Zn4AgCu3Li (Imm2, #44) / LDA (remark: doubtful: it includes the strain energy of another functional's geometry) / ΔH_mix relative to LiAg4Zn4 (I4/mmm) and LiCu4Zn4 (I4/mmm) 16.87 meV per atom